Calculated properties

Q: What does r²SCAN give for BaI2LaP (P-6m2, no. 187) (at 6 GPa) (remark: doubtful: the gap is so narrow that the bands may be inverted)?
A: The directional harmonic mean hole mass ⟨1/mh*⟩⁻¹ is 0.238 m_0.